First-principles data

the P-doped (101̄3)[12̄10] symmetric tilt grain boundary in hcp Ru (1.5 at/nm² of solute) was studied in RPBE (remark: the same calculation in r2SCAN missed its lab check), where its most negative segregation energy among the sites, from the most stable site in bulk Ru (negative = attractive) equals -1.03 eV.